{"formula": "aqueous cleavage of the Si-C bond of Si(OH)3-CH2Cl (a cluster model of a low-k film, as made or after a plasma) by F⁻", "case": "microsolvated by 3 extra waters, 1 mol/L etchant, associative route", "xc": "r2SCAN-D4/SMD//B3LYP-D4", "remark": "this method missed its lab check", "Gibbs energy barrier at 25 °C (largest rise from the reactants or any minimum reached first) [kJ/mol]": 116.6, "log10 of the Eyring rate per bond in s⁻¹ (25 °C, 1 mol/L of etchant)": -7.6}
{"formula": "Ta", "sg": "Im-3m", "case": "boron interstitial defect, lowest-energy state along the hop path", "xc": "DFT-PBEsol", "remark": "this method missed its lab check", "relaxation volume [Å³]": 10.0}
{"formula": "alpha-Al2O3", "sg": "R-3c", "case": "phosphorus substituting for aluminum, charge 0, atom: O with 1 P at 1.73 Å and 3 Al at 1.88 to 2.18 Å, 1.7 Å from the defect", "xc": "r2SCAN ΔSCF", "remark": "such values missed their lab check", "core-level O 1s binding-energy shift (relative to the perfect crystal) [eV]": 0.64, "initial-state part of the O 1s shift (relative to the perfect crystal) [eV]": 1.21, "final-state (screening) part of the O 1s shift (relative to the perfect crystal) [eV]": -0.57}
{"formula": "HfO2:Sc,Ta (6.25 and 6.25 cat%, respectively) in the monoclinic P21/c phase", "case": "no applied stress, one SQS realization with cell contents Hf28Sc2Ta2O64", "xc": "r2SCAN+rVV10", "monoclinic angle [degrees]": 99.3, "volume per cation site [Å³]": 34.03}